Simulation summary

Within HSE06, a Sc-for-Hf substitution (ScHf) in Hf2CN4 (#164) is found to have a (+1/-1) thermodynamic transition level above the valence band edge of 0.54 eV and a (+1/-1) thermodynamic transition level below the conduction band edge of 3.00 eV.